Simulation summary

compound & space group & system & method & remark & result \\
\hline
β-silicon nitride & - & carbon–carbon complex (C_Si–C_Si), μ_tot(q = +1) = 1 μB, μ_tot(q = 0) = 0 μB, q = +1 in a metastable atomic configuration & HISS & the pair isn't bound at some charges; such values missed their lab check & vertical emission energy for radiative capture of an electron by the defect in charge state +1 4.37 eV; optical ionization energy (vertical) for electron detrapping from charge 0 6.33 eV; photon energy of vertical emission on hole capture at charge 0, if radiative 0.29 eV; vertical valence-band-to-defect transition energy, initial charge +1 2.25 eV \\
monoclinic HfO2 & P21/c & C on O's site next to Si on Hf's site, on the O site with 4 Hf neighbours at a mean 2.20 Å, net spin 1 μB at charge +1 and 0 μB at charge 0 & HISS & it has rearranged away from the named sites; one charge is never the lowest (negative U); the host also self-traps holes; such values missed their lab check & photon energy of vertical emission on hole capture at charge 0, if radiative 2.98 eV; vertical valence-band-to-defect transition energy, initial charge +1 5.51 eV \\
beta-gallium oxide & - & beryllium atom occupying a gallium lattice site (Be_Ga), 4-fold O-coordinated Ga site, mean distance 1.84 Å, total magnetic moment 1 μB for q = 0 and 0 μB for q = -1 & DD-r2SCAN & such values missed their lab check & vertical emission energy for radiative capture of an electron by the defect in charge state 0 1.76 eV; optical ionization energy (vertical) for electron detrapping from charge -1 5.07 eV \\
hexagonal lanthanum oxide & - & carbon atom occupying an oxygen lattice site (C_O), spin-polarized, total moment 1 μB at charge state -1 and 0 μB at charge state -2 & HISS & the host also self-traps holes; such values missed their lab check & photon energy of vertical emission on hole capture at charge -2, if radiative 3.60 eV; vertical valence-band-to-defect transition energy, initial charge -1 5.13 eV \\
AlN (aluminum nitride) & - & carbon atom occupying an aluminum lattice site (C_Al), μ_tot(q = -2) = 1 μB, μ_tot(q = -3) = 0 μB, q = -2 in a metastable atomic configuration & HISS & one charge is never the lowest (negative U); such values missed their lab check & vertical emission energy for radiative capture of an electron by the defect in charge state -2 0.32 eV; optical ionization energy (vertical) for electron detrapping from charge -3 2.58 eV; photon energy of vertical emission on hole capture at charge -3, if radiative 4.04 eV; vertical valence-band-to-defect transition energy, initial charge -2 6.30 eV \\
α-quartz silica & P3221 & carbon–fluorine complex (C_O–F_O), spin-polarized, total moment 0 μB at charge state +3 and 1 μB at charge state +2 & HSE06 & one charge is never the lowest (negative U); the pair isn't bound at some charges; an unsure charge correction; such energies were too low in their lab check & vertical emission energy for radiative capture of an electron by the defect in charge state +3 5.00 eV; vertical valence-band-to-defect transition energy, initial charge +3 2.82 eV \\
InGaZnO4 (IGZO) & P2/m & nitrogen–tin complex (N_O–Sn_In), cation-ordered cell, In site with 6 O neighbours (mean In–O 2.19 Å), O site with 1 Ga + 3 In neighbours (mean 2.15 Å), total moment 1 μB at q = +1 and 0 μB at q = 0 & DD-r2SCAN & the pair isn't bound at some charges; such values missed their lab check & vertical emission energy for radiative capture of an electron by the defect in charge state +1 1.24 eV; optical ionization energy (vertical) for electron detrapping from charge 0 3.52 eV; photon energy of vertical emission on hole capture at charge 0, if radiative 0.57 eV; vertical valence-band-to-defect transition energy, initial charge +1 2.85 eV \\
alpha-alumina & - & cobalt atom occupying an aluminum lattice site (Co_Al), spin-polarized, total moment 1 μB at charge state +1 and 0 μB at charge state 0 & HSE06 & such energies were too low in their lab check & vertical emission energy for radiative capture of an electron by the defect in charge state +1 6.07 eV; optical ionization energy (vertical) for electron detrapping from charge 0 7.87 eV; photon energy of vertical emission on hole capture at charge 0, if radiative 0.24 eV; vertical valence-band-to-defect transition energy, initial charge +1 2.04 eV \\
GaN (gallium nitride) & - & boron–calcium complex (B_Ga–Ca_Ga), spin-polarized, total moment 2 μB at charge state +1 and 1 μB at charge state 0 & HSE06 & the same atoms are lower as another defect; such energies were too low in their lab check & vertical emission energy for radiative capture of an electron by the defect in charge state +1 2.53 eV; vertical valence-band-to-defect transition energy, initial charge +1 0.68 eV \\
4H-silicon carbide & - & sulfur–vacancy complex (S_C–V_C), at the h site of C and the k site of C, spin moment 1 μB in charge state +3 and 0 μB in charge state +2 & HISS & the pair isn't bound at some charges; such values missed their lab check & vertical emission energy for radiative capture of an electron by the defect in charge state +3 2.14 eV; optical ionization energy (vertical) for electron detrapping from charge +2 3.45 eV; photon energy of vertical emission on hole capture at charge +2, if radiative 0.23 eV; vertical valence-band-to-defect transition energy, initial charge +3 1.54 eV \\